With RPBE//rev-vdW-DF2, we obtain for atomic Cu adsorbed on Cu(111) (remark: the same calculation in rev-vdW-DF2 missed its lab check) a formation energy (against Cu(s)) of 0.70 eV.
Calculations on dimethylbis(methylcyclopentadienyl)hafnium adsorbed on a full inhibitor layer of acetylacetone (enol) (bound by Hacac + NH2* → C5H7O2* + NH3; 3.4 per nm²) on amorphous Si3N4 with 4.3 NH2 and 4.3 NH per nm² (1.16 nm² cell, gas at 10 Pa) with transition-state theory on optB88-vdW//r²SCAN+rVV10 (remark: not checked against measurements; one patch of a glass that a learned potential made; the slab has a lower form; with estimated vibrations) yield a log10 of the equilibrium fractional coverage by the intact molecule, ignoring reactions (250 °C) of -5.9.
Calculations on the aqueous cleavage of the Si-N bond of Si(OH)3-NHSiH3 (a cluster model of silicon nitride) by water (3 further explicit waters, in pure water, an alternative to the lowest path found, associative path) with PBE0-D3(BJ)/SMD//B3LYP-D4 (remark: this method missed its lab check; ωB97M-V's Si-N barriers are far below those from measured etch rates) yield a Gibbs energy barrier at 25 °C (largest rise from the reactants or any minimum reached first) of 87.0 kJ/mol.
Calculations on the reaction Ti(CH3CH(CH3)O)4(g) + 3 Al(C2H5)3(g) → Al3Ti(s) + 4 CH3C(CH3)O(g) + 9 C2H4(g) + 13/2 H2(g) with optB88-vdW//rev-vdW-DF2 (remark: this method missed its lab check, putting depositions too far uphill) yield an electronic reaction energy of 14.08 eV, a reaction free energy with each gas at 1 bar (200 °C) of 2.06 eV, a reaction free energy with each gas at 1 bar (300 °C) of -0.04 eV and a reaction free energy with each gas at 1 bar (400 °C) of -2.12 eV.
With r²SCAN+rVV10, we obtain for tetragonal (P42/nmc) ZrO2 with La on 6.25% of the cation sites, Gd on 6.25% of the cation sites and compensating vacancies on 3.12% of the O sites (stress-free, one quasi-random Zr28La2Gd2O62 cell) (remark: this method missed its lab check) a mean static permittivity (at fixed strain) of 35.3, a lowest principal static permittivity (at fixed strain) of 24.2, a middle principal static permittivity (at fixed strain) of 35.7 and a highest principal static permittivity (at fixed strain) of 46.1.
With ωB97M-V//r²SCAN+rVV10, we obtain for HfCp(NMe2)3 adsorbed on bare monoclinic HfO2(-111) (coverage 0.76 per nm², intact) (remark: not checked against measurements) an adsorption energy (negative if bound) of -3.44 eV.
Calculations on Rh on Ga's site in beta-Ga2O3 (C2/m) (in its lowest form at each charge) with r²SCAN (remark: one charge would lose its carrier to a band; not checked against measurements) yield a transition level above valence band (+2/+1) of -0.07 eV, a pressure coefficient of the transition level's height above the valence band (+2/+1) of -3 meV/GPa and a pressure coefficient of the transition level's depth below the conduction band (+2/+1) of 48 meV/GPa.
With RPBE ΔSCF on r²SCAN+rVV10 geometries, we obtain for a Si atom (in C2H8NSi; bonded to 2 H and N, and to Co of the surface) of reacted SiH3(NMe2) (split into C2H8NSi (on Co and Si) and H (on Co and Si)) on adsorbate-free (111) surface of CoSi2 with Si/Co/Si as its top three atomic layers (coverage 0.91 per nm²) (remark: not checked against measurements; other products may be lower) a core-level Si 2p3/2 binding-energy shift (relative to Si bonded to 3 H and N in gaseous SiH3(NMe2), after adding the adsorbate-free surface's work function) of -1.40 eV.
With scalar-relativistic r²SCAN, we obtain for an isolated neutral C–Mo atom pair (lowest electronic state found, relative to the separate atoms) (remark: not checked against measurements) an interaction energy (0.125 Å apart) of 11572.5 eV, an interaction energy (0.15 Å apart) of 8360.4 eV, an interaction energy (0.2 Å apart) of 4906.2 eV, an interaction energy (0.25 Å apart) of 3162.2 eV, an interaction energy (0.3 Å apart) of 2095.1 eV and an interaction energy (0.35 Å apart) of 1427.2 eV.
With transition-state theory on rev-vdW-DF2//r²SCAN+rVV10, we obtain for the reaction [C4H7O2]* + MoCl5 → Cl* + [C4H7O2]MoCl4* at a full inhibitor layer of butanoic acid (bound by nPrCOOH + OH* → C4H7O2* + H2O; 4.5 per nm²) on amorphous Al2O3 with 7.2 OH per nm² (1.11 nm² cell, gas at 10 Pa) (remark: not checked against measurements; from a constrained structure, not a true saddle; one patch of a glass that a learned potential made; the constraint may raise the top; the slab has a lower form; with estimated vibrations) a Arrhenius activation energy of the reaction from the adsorbed state (400 °C) of 0.90 eV, a log10 of the rate constant of the reaction from the adsorbed state in s⁻¹ (400 °C) of 3.6 and a log10 of the forward rate per site in s⁻¹, ignoring the reverse reaction (400 °C) of -6.1.
Calculations on the gas-phase dissociation GaCpCl2⁻ (rearranged) → GaCpCl⁻ (rearranged) + Cl with ωB97M-V//ωB97X-D3(BJ) (remark: not checked against measurements) yield a dissociation energy at 0 K of 2.67 eV.
With HSE06, we obtain for a Ta interstitial in γ-indium monoselenide (R3m) (remark: a lower state may be missing; a charge may not be stable; this method missed its lab check on levels) a zero phonon line (electron capture at charge +3) of 0.93 eV, a relaxation energy (electron capture at charge +3) of 0.10 eV, an emission peak if radiative (electron capture at charge +3) of 0.83 eV and an emission width at 300 K (electron capture at charge +3) of 0.17 eV.
With PBEsol with a finer k-mesh on r²SCAN+rVV10 geometries, we obtain for a shorted FeCAP made of (001)-oriented Pca21 Hf0.5Zr0.5O2 and Mo(110) electrodes (8 cation planes thick, ordered alloy, bcc Mo strained to fit the film, abrupt single-domain model, polarization counted from cubic fluorite, with 1/6 O removed for each outermost cation at its top interface, polarized toward the top interface) (remark: the same calculation in HSE06 missed its lab check) an electron barrier (interface that the polarization points away from) of 1.42 eV, an electron barrier (interface that the polarization points toward) of 1.28 eV, a hole barrier (interface that the polarization points away from) of 2.63 eV and a hole barrier (interface that the polarization points toward) of 2.77 eV.
Calculations on atomic Cl adsorbed on fluorinated MgO(111), with 13.1 bridging F per nm² (coverage 1.09 per nm²) with r²SCAN+rVV10 (remark: not checked against measurements) yield an adsorption energy (negative if bound) of -0.16 eV and an adsorption energy (against half a free Cl2 molecule) of 1.15 eV.
Calculations on the gas-phase dissociative ionization e⁻ + GaMe2(OSiH3) → GaMe2 + SiH3O⁺ (rearranged) + 2 e⁻ with PBE0-D3(BJ)//ωB97X-D3(BJ) (remark: not checked against measurements) yield a thermochemical threshold energy at 0 K of 11.01 eV.
With CCSD(T)//ωB97X-D3(BJ), we obtain for the gas-phase dissociative ionization e⁻ + Li(MeCp) → Li⁺ + MeCp + 2 e⁻ (remark: not checked against measurements) a thermochemical threshold energy at 0 K of 8.93 eV.
Calculations on (Mg, Zr)-codoped w-GaN with Mg on 25% and Zr on 25% of cation sites (stress-free, one quasi-random Ga24Mg12Zr12N48 cell) with LDA (remark: not checked against measurements) yield a longitudinal sound speed along c at open circuit of 6.50 km/s.
Calculations on the gas-phase dissociation InCl(OH)⁺ → In(OH)⁺ + Cl with ωB97M-V//ωB97X-D3(BJ) (remark: not checked against measurements) yield a dissociation energy at 0 K of 3.20 eV.
With r²SCAN-D4//ωB97X-D3(BJ), we obtain for gaseous Si(NMe2) (name: (dimethylamido)silicon) (remark: not checked against measurements; a ground state's spin is unsure) an adiabatic electron affinity of 0.29 eV and an anion vertical detachment energy of 0.47 eV.
Calculations on F substituting for one Pt atom at a depth of 4.0 Å in Si-terminated PtSi(011) (axes b < a < c, F relaxes off the site) with RPBE on rescaled rev-vdW-DF2 geometries (remark: the same calculation in rev-vdW-DF2 missed its lab check on pure metals) yield a substitution energy (F taken from gaseous HF minus ½ H2, Pt returned to solid Pt) of 2.56 eV.
With HSE06 on r²SCAN geometries, we obtain for an In atom (bonded to 5 O; 3.28 Å from the defect) at an O vacancy holding two H (charge +2; as one H on metal and a hydroxyl; the missing O was bonded to 3 In and 1 Zn; nearest metals In at 2.1 Å, In at 2.1 Å, In at 2.6 Å, Zn at 2.7 Å and Ga at 3.2 Å) in amorphous InGaZnO4 quenched at 3 K/ps (remark: such values missed their lab check, which had only other elements; a learned potential made the glass) a quadrupole coupling C_Q of ¹¹⁵In of -137 MHz.
Calculations on the gas-phase dissociative electron attachment e⁻ + SiCl2(NHMe2) → SiCl(NHMe2) + Cl⁻ with r²SCAN-D4//ωB97X-D3(BJ) (remark: not checked against measurements) yield a thermochemical threshold energy at 0 K of 0.82 eV.
Calculations on TiCl4 on OH/H-terminated Ge(100)-(2×1), one of each per dimer, with the OH groups all on one side of the dimer row (coverage 0.78 per nm², intact) with ωB97M-V//r²SCAN+rVV10 (remark: not checked against measurements) yield an adsorption energy (negative if bound) of -1.27 eV.
Calculations on a Zn atom (neighbours O at 1.89, 1.93 and 1.94 Å; nearest metal Zn at 2.92 Å; 1.82 Å from the defect) at an O vacancy (charge +1; the missing O was bonded to 1 In, 1 Ga and 2 Zn; nearest metals Zn at 1.8 Å, In at 2.0 Å, Zn at 2.3 Å, Ga at 2.5 Å and Zn at 3.2 Å) in amorphous indium gallium zinc oxide with an atomic ratio of In:Ga:Zn = 1:1:2 with LAK on r²SCAN geometries (remark: not checked against measurements; a learned potential made the glass; it may ionize in a larger cell; the isotropic part lacks core polarization; this form is never the stable one in HSE06) yield an isotropic ⁶⁷Zn hyperfine coupling of 144 MHz, a principal ⁶⁷Zn hyperfine value (smallest in size) of 136 MHz, a principal ⁶⁷Zn hyperfine value (middle in size) of 137 MHz and a principal ⁶⁷Zn hyperfine value (largest in size) of 160 MHz.